Calculated properties

Task: estimate the diffusion Monte Carlo on cohesion (with LDA's fixed nodes) result for B₆As (Cmcm).
Answer: DMC cohesive energy 5.78 eV/atom

Q: What does diffusion Monte Carlo on cohesion (with LDA's fixed nodes) give for LiSiB₆ (Cmce)?
A: The DMC cohesive energy is 5.51 eV/atom.